First-principles data

crystal & space group & system & theory & remark & result \\
\hline
fcc Cu Σ3(111)[1-10] symmetrical tilt grain boundary with Hf solute & - & 0.66 nm² per solute atom & PBEsol & the same calculation in r2SCAN missed its lab check & ΔE$_{seg}$ for the most stable segregation site, bulk Cu substitutional reference (negative = attractive) 0.05 eV \\
amorphous multicomponent oxide with In, Ga and Zn cations in a mole ratio of 2:1:1 & - & O atom (bonded to 2 In and 2 Ga at 1.88 to 2.41 Å), quenched structure 3, no defects & HSE06 on r²SCAN geometries & such values missed their lab check; a learned potential made the glass & electric quadrupole coupling constant C_Q of the O-17 nucleus -3.88 MHz \\
β-gallia & - & P substituting for Ga (P$_{\mathrm{Ga}}$), Ga tetrahedral site, q = +2, defect density 1e20 cm⁻³, without phonon–carrier scattering, orientation-averaged & r²SCAN + T-matrix and Boltzmann transport & this method missed its lab check on dopants that give free carriers; the defect's scattering is probably a little low; probably a little high, from the phonon mesh & suppression of the phonon thermal conductivity at 300 K 17 %; increase in thermal resistivity at 300 K 11 m K/kW \\
Si2H6 adsorbed on Si-terminated TaSi2(10-12) & - & - & rev-vdW-DF2 & an adsorbate has partly split & closest Si(ads)–Ta(surf) contact 2.59 Å; shortest adsorbate-surface Si-Si bond length 2.45 Å; closest H(ads)–Ta(surf) contact 1.94 Å; closest H(ads)–Si(surf) contact 1.66 Å; longest Si-H bond length in the adsorbate 1.76 Å; d(Si–Si) in the adsorbate 2.86 Å \\
amorphous HfO$_{2}$ surface with an OH density of 6.7 nm⁻² & - & reaction [C4H4N]* + HfCl4 → Cl* + [C4H4N]HfCl3 at a full inhibitor layer of pyrrole (bound by pyrrole + OH* → C4H4N* + H2O; 3.3 per nm²), less one molecule per cell,, simulation cell cross-section 1.19 nm² & ωB97M-V//r²SCAN+rVV10 & not checked against measurements; in the adsorbed product the ligand only bridges to the surface; one patch of a glass that a learned potential made & ΔE$_{r}$ for forming the adsorbed products from the non-interacting reactants -1.27 eV \\
pristine (100) surface of TiN & - & bis(ethylcyclopentadienyl)ruthenium adsorbed on a full inhibitor layer of pivalic acid (bound by tBuCOOH → C5H9O2* + ½ H2; 3.9 per nm²), less one molecule per cell,, simulation cell cross-section 1.78 nm² & rev-vdW-DF2//r²SCAN+rVV10 & not checked against measurements; its electronic state is in doubt & non-dissociative adsorption energy (negative if bound) -0.52 eV \\
ionizing collision of an electron with a free SiH$_{2}$ClI molecule producing SiH$_{2}$Cl + I⁺ + 2e & - & - & CCSD(T)//ωB97X-D3(BJ) & not checked against measurements & thermochemical threshold E$_{th}$(0 K) 13.37 eV \\
reaction 3 RhCl(PF3)2(g) + 11 SiH2I2(g) → Rh3Si4(s) + 11/2 SiI4(g) + 6 PF3(g) + 3/2 SiCl2(g) + 11 H2(g) & - & - & rev-vdW-DF2 & this method missed its lab check, putting depositions too far uphill & reaction energy without zero-point or thermal corrections -6.26 eV; Gibbs reaction energy at 200 °C, all gases at 1 bar each -11.85 eV; Gibbs reaction energy at 300 °C, all gases at 1 bar each -12.86 eV; Gibbs reaction energy at 400 °C, all gases at 1 bar each -13.88 eV \\
wurtzite aluminium nitride & P6$_{3}$mc & N vacancy paired with B substituting for Al (V$_{\mathrm{N}}$–B$_{\mathrm{Al}}$), charge state +3 & r2SCAN & such values missed their lab check, which had only other elements & defect-induced change in the 2p binding energy of one aluminum atom 2.8 Å from the center of the defect (initial-state model, relative to the perfect crystal) 1.75 eV; Al 2p core-electron binding energy shift ΔCEBE referenced to defect-free bulk (initial-state model, mean of 2 atoms at a distance of 3.0 Å from the defect centre) 2.04 eV; Al 2p core-electron binding energy shift ΔCEBE referenced to defect-free bulk (initial-state model, mean of 2 atoms at a distance of 3.1 Å from the defect centre) 1.31 eV; defect-induced change in the 2p binding energy of one aluminum atom 3.2 Å from the center of the defect (initial-state model, relative to the perfect crystal) 1.65 eV; Al 2p core-electron binding energy shift ΔCEBE referenced to defect-free bulk (initial-state model, mean of 2 atoms at a distance of 3.5 Å from the defect centre) 1.22 eV; Al 2p core-electron binding energy shift ΔCEBE referenced to defect-free bulk (initial-state model, mean of 2 atoms at a distance of 3.7 Å from the defect centre) 1.27 eV \\
SiO$_{2}$(101) (α-cristobalite, 4.9 single silanols/nm²) & - & band of the bend of OH bonded to Mo and Si (one mode per cell) at the reacting site after the step Mo(CO)6 → Mo(CO)5* + CO, supercell cross-section 1.6 nm² & PBEsol & not checked against measurements; the product may have lower forms & absolute IR intensity A per cell (E-field perpendicular to the surface) 43 km/mol \\
gas-phase reaction Ge(NEtMe)4 + H2O → Ge(NEtMe)3(OH) + HNEtMe & - & - & transition-state theory on r²SCAN-D4//PBE0-D3(BJ) & not checked against measurements; the barrier from the reactants' complex may be much higher & log10(k′/s⁻¹), with k′ the pseudo-first-order rate constant at 100 Pa co-reactant and 200 °C -4.4; log10(k′/s⁻¹), with k′ the pseudo-first-order rate constant at 100 Pa co-reactant and 300 °C -3.2; log10(k′/s⁻¹), with k′ the pseudo-first-order rate constant at 100 Pa co-reactant and 400 °C -2.4 \\
5-layer stack of WS2 in AbA BcB CbC BcB CaC stacking & - & site letters run upward through the stack, cations lowercase and anions uppercase & r²SCAN+rVV10 & not checked against measurements & vacuum-aligned VBM at Γ (upper-side vacuum) -5.383 eV; VBM weight on layer 1 from the bottom 4 %; VBM weight on layer 2 from the bottom 22 %; VBM weight on layer 3 from the bottom 36 %; VBM weight on layer 4 from the bottom 29 %; VBM weight on layer 5 from the bottom 9 % \\
4H-carborundum & P6$_{3}$mc & Rh substituting for Si (Rh$_{\mathrm{Si}}$), hexagonal Si site, spin moment 0 μB in charge state +1 and 1 μB in charge state 0 & r2SCAN & such values missed their lab check & ΔE$_{rel}$ at q = +1, initial geometry q = 0 0.28 eV; dimensionless Huang–Rhys coupling constant S for the defect relaxing in charge state +1 from its charge 0 geometry 4.0; effective phonon energy ħΩ in charge state +1, along the +1/0 configuration coordinate 60 meV; ΔE$_{rel}$ at q = 0, initial geometry q = +1 0.29 eV; dimensionless Huang–Rhys coupling constant S for the defect relaxing in charge state 0 from its charge +1 geometry 4.1; effective phonon energy ħΩ in charge state 0, along the +1/0 configuration coordinate 62 meV \\
8-formula-unit anatase TiO$_{2}$ cell containing 2 Al_Ti and 2 Cl_O & - & lowest-energy arrangement identified, zero stress, space group P-1 & PBEsol & not checked against measurements & lowest zone-centre optical mode frequency (24-atom cell, LO–TO splitting neglected) 35 cm-1; frequency of the highest zone-center optical mode (24 atoms per cell, no LO/TO splitting) 866 cm-1 \\
clean (10-10) facet of wurtzite-structure ZnO & - & reaction Zn* + WCl6(g) → [1 W in Zn's place, with 4 Cl adsorbed]* + ZnCl2(g) at a top Zn atom (originally bonded to 3 O), 1.34 nm^2 surface supercell & ωB97M-V//r²SCAN+rVV10 & not checked against measurements; a state may be metastable & ΔE of the conversion reaction -6.70 eV \\
Mo2NiB2 & Immm & r2SCAN structure, axes a < b < c & HSE06 & - & ρ₀λ product along a (constant mean free path approximation) 17.4 ×10⁻¹⁶ Ω m²; (ρ₀λ)_b, constant mean free path 18.2 ×10⁻¹⁶ Ω m²; c-axis ρ₀λ figure of merit in the constant-mean-free-path approximation 19.2 ×10⁻¹⁶ Ω m²; ρλ product (constant mean free path, from the direction-averaged conductivity) 18.2 ×10⁻¹⁶ Ω m² \\
the reaction RuO* → Ru* + O* on Ru(0001) & - & - & RPBE//rev-vdW-DF2 & - & energy barrier for the surface reaction from the adsorbed initial state 0.66 eV \\
SiO2 on Si(001) & - & Si atom (bonded to 1 O at 1.64 Å and 3 Si at 2.34 to 2.43 Å; bonded to the added O; 0.7 Å into the Si from the interface) at a Si dangling bond (backed by three Si, a model of the Pb1 centre) with added OH (charge 0; 0.5 Å into the amorphous SiO2 from the interface) in a stack & PBEsol ΔSCF on HSE06 geometries & atoms' shifts narrowly missed their lab check; one small model of the interface; the frozen core made Si's shifts 12% too large in test molecules & Si 2p CLS vs. the same atom with the defect absent 0.58 eV; Si 2p ΔBE, initial-state part (with defect minus without, same atom) 0.48 eV; core-hole screening contribution to the Si 2p shift with respect to the same atom in the absence of the defect 0.10 eV \\
Ti(CH3NCH2)(N(CH3)2) adsorbed on Al-terminated Al3Ti(110) & - & - & rev-vdW-DF2 & the program warned about an electronic state & longest C-N bond length in the adsorbate 1.48 Å \\
(Sc, Sb) co-doped anatase TiO$_{2}$ (2 Sc_Ti + 2 Sb_Ti in 8 f.u.) & - & minimum-energy configuration among those examined, at zero applied stress & HSE06 on r²SCAN+rVV10 geometries & the same calculation in r2SCAN+rVV10 missed its lab check; these methods wrongly put other TiO2 phases below rutile & E$_{rel}$ (rutile reference) -8.9 meV per formula unit \\
gas-phase dissociative ionization e⁻ + InCl3(NCMe) → InCl3⁺ + MeCN + 2 e⁻ & - & NCMe: acetonitrile & PBE0-D3(BJ)//ωB97X-D3(BJ) & not checked against measurements & thermochemical threshold E$_{th}$(0 K) 11.74 eV \\
tetragonal rutile stannic oxide & - & C substituting for Sn (C$_{\mathrm{Sn}}$) & DD-RSH-CAM & - & no-phonon line energy for hole trapping by the defect in charge state 0 2.44 eV; structural relaxation energy after a defect of charge 0 captures a hole 1.24 eV; mean phonon energy ħω for hole capture at q = 0 68 meV; HR factor S, lower limit (h⁺ capture, charge state 0) 18.1; classical barrier for nonradiative hole capture in charge state 0 0.29 eV; emission peak energy for radiative hole capture in charge state 0 1.21 eV \\
substitutional N$_{2}$ on the Se site in a freestanding 2H-WSe$_{2}$ monolayer & - & - & r²SCAN+rVV10 & - & most stable charge state for E$_{F}$ at midgap 0.00 e \\
gas-phase reaction InBr3(NMe3) → InBr3 + NMe3 & - & - & a collision-limit estimate on r²SCAN-D4//PBE0-D3(BJ) & not checked against measurements & maximum possible log10 k∞ at 200 °C, k∞ in s⁻¹ 3.7; maximum possible log10 k∞ at 300 °C, k∞ in s⁻¹ 6.3; maximum possible log10 k∞ at 400 °C, k∞ in s⁻¹ 8.2 \\
Li + Cl system (two neutral atoms in free space) & - & lowest state found, E(AB) − E(A) − E(B) & scalar-relativistic PBE0 & not checked against measurements & pair potential V(r) at r = 0.6 Å 97.28 eV; pair potential V(r) at r = 0.7 Å 61.48 eV; pair potential V(r) at r = 0.8 Å 41.76 eV; pair potential V(r) at r = 0.9 Å 29.19 eV; pair potential V(r) at r = 1 Å 19.54 eV; pair potential V(r) at r = 1.1 Å 11.97 eV \\
gaseous NMe2 & - & name: dimethylaminyl radical & ωB97M-V without VV10//ωB97X-D3(BJ) & - & μ 1.77 D \\
the reaction Ru(CH3C(CH2)C(CH2)CH2)(CO)3* → Ru(CO)3* + CH3C(CH2)C(CH2)CH2* on Ru/Si-terminated CsCl-type RuSi(110) & - & - & rev-vdW-DF2 & this method puts whole depositions too far uphill & reaction energy relative to isolated adsorbed species, without coadsorbate interactions -0.06 eV \\
W(110) (clean surface) & - & reaction Hf(NMe2)4 → C8H23HfN4* + H* (by C-H scission; Hf(NMe2)4 = tetrakis(dimethylamido)hafnium) at a full inhibitor layer of butanal (bound by butanal → C4H7O* + ½ H2; 4.0 per nm²), at a gas pressure of 10 Pa, in a 1.48 nm² simulation cell & transition-state theory on r²SCAN+rVV10 & not checked against measurements; an unconfirmed saddle; with estimated vibrations & E$_{a}$(from adsorbed state, 250 °C) in the Arrhenius rate law 1.21 eV; log10(A / s⁻¹) for the reaction from the adsorbed state at 250 °C 8.5; decadic logarithm of the rate coefficient in s⁻¹ for reaction out of the adsorbed state at 250 °C -3.2; log10 γ (γ = reaction probability per collision) at 250 °C -16.5 \\
Cu2O(100) with 5.6 bridging OH per nm² (a model of copper's native oxide) versus methylated amorphous SiO2 (a model of SiOCH), with 2.8 Si-CH3 and 1.4 OH per nm² & - & initial uptake of bis(ethylcyclopentadienyl)ruthenium after the inhibitor bis(dimethylamino)dimethylsilane (100 Pa; a layer with a one-molecule gap in each cell wherever it stays, which leaves SiOCH with none), precursor at 10 Pa & transition-state theory on HSE06-D3(BJ)//r²SCAN+rVV10 (no better than guessing on published processes) & r2SCAN+rVV10 missed its lab check on sticking probabilities; first steps on ideal surfaces, not a film's selectivity; one patch of a glass that a learned potential made; the limits are for a further step that takes 1 s or no time; the slab may have a lower form; this approach missed its lab check on selectivity; uptake on SiOCH may be too high; uptake on oxidised Cu is rough & log₁₀ of uptake rate on oxidized Cu over SiOCH (lower limit, 150 °C) 10.4; upper limit of log10 of the uptake rate on oxidised Cu over that on SiOCH at 150 °C 22.8 \\
Al(CH3CH(CH2)CH3)(Me-amd) adsorbed on Al/Sc-terminated Al3Sc(111) & - & Me-amd: N,N'-dimethylacetamidinate & RPBE//rev-vdW-DF2 & the same calculation in rev-vdW-DF2 missed its lab check & formation energy relative to Al(s), CH$_{4}$(g), NH$_{3}$(g) and H$_{2}$(g) 7.48 eV \\
180° domain wall of (010) orientation in Hf$_{0.821}$Ti$_{0.179}$O$_{2}$ in its polar orthorhombic Pca2_1 structure & - & opposite tetragonal pattern on the two sides, polar layers in registry, local Pbca structure, one random alloy configuration, 168-site supercell & r²SCAN+rVV10 & not checked against measurements & domain wall energy per unit area -13 mJ/m²; mean barrier for the wall to move one step, held flat (with oxygen crossing the cation plane) 223 mJ/m² \\
In$_{2}$O$_{3}$ in the amorphous state & - & O atom (bonded to 4 In; 3.41 Å from the defect) at interstitial H (charge -1; as a hydroxyl; nearest metals In at 2.6 Å, In at 2.7 Å, In at 2.7 Å, In at 2.8 Å and In at 2.9 Å) & HSE06 on r²SCAN geometries & such values missed their lab check; a learned potential made the glass; it may ionize in a larger cell; metals trap two of the electrons, and in HSE06 such forms are almost never as stable as charge +1 & electric quadrupole coupling constant C_Q of the O-17 nucleus -1.69 MHz \\